compound  case  method  remark  C_Q(⁷¹Ga) [MHz]
reduced-density amorphous InGaZnO4 (ρ = 4.75 g cm⁻³)  Ga atom (bonded to 4 O; 3.99 Å from the defect) at interstitial H (charge +1; as a hydroxyl; nearest metals Ga at 2.2 Å, Zn at 2.3 Å, Zn at 2.4 Å, In at 3.1 Å and Ga at 3.1 Å)  LAK on r2SCAN geometries  such values missed their lab check; a learned potential made the glass; includes a lasting rearrangement of the glass  -14.8